Computed values

HSE06 hybrid DFT gives B on N's site next to N on B's site in h-BN (space group P63/mmc) (at the measured lattice, charge +1, spin 1/2, about Cs symmetry, nucleus: B with 3 N at 1.37 to 1.45 Å, 1.45 Å from the atom with the most spin) (remark: in a test radical the isotropic part was over 25% off the all-electron value) an a_iso(¹¹B) of -9.40 MHz and a ¹¹B anisotropic hyperfine constant b (A∥ = a + 2b) of -1.61 MHz.